First-principles data

Task: estimate the PBEsol result for HgZnSSe (#8).
Answer: Hill-averaged shear modulus G_H 19.95 GPa, VRH-averaged elastic modulus E 53.96 GPa, ν_VRH 0.352, isotropic aggregate V_P 3.647 km s⁻¹, transverse elastic wave velocity in the polycrystal 1.741 km s⁻¹ and elastic Debye temperature θ_D 202.7 K

Task: estimate the N12 result for the (10-11) surface of Hf4C3 (R-3m) (8.5 Å film).
Answer: calculated band gap E_g 0.00 eV

Task: estimate the HSE06 result for the (100) surface of ScAsTe (P4/nmm) (3.9 Å film).
Answer: E_vac − E_VBM 5.46 eV

Q: What does PBEsol give for a (100)-oriented ordered Ga0.5Al0.5Sb surface (#29) (d_slab = 15.0 Å)?
A: The E_vac − E_VBM is 4.42 eV.

Task: estimate the HSE06 result for an aluminum atom occupying a tin lattice site in Ni3Sn (#139) (1 in every 8 substituted).
Answer: density of states N(E) averaged over approximately E_F ± 0.4 eV 0.418 states/eV per atom

Task: estimate the r2SCAN-L result for neutral platinum on the rhodium site in Mo2RhPt (#123) (32-atom host supercell, chemical potentials taken from the elemental phases) (remark: doubtful: it includes the strain energy of another functional's geometry).
Answer: E_f 0.00 eV

Q: What does vdW-DF-C09 give for a (010)-oriented BaYCuSe3 surface (#11) (d_slab = 4.1 Å)?
A: The E_vac − E_VBM is 4.71 eV.

Task: estimate the LDA result for a tin atom occupying a zinc lattice site (site 1 of 2) in 4H-ZnS (#186) (with 25% tin).
Answer: calculated largest E_g near the Fermi energy 0.451 eV and calculated HOMO-LUMO gap 0.451 eV
In experiments on undoped ZnS (4H, P63mc), the band gap is 3.85 eV.